1. ordered MgSe0.5S0.5 in I-42d, no. 122: r2SCAN meta-GGA energy of formation -1.55 eV/atom
2. Sc5AsS4 in C2/m, no. 12: r2SCAN meta-GGA energy of formation -2.01 eV/atom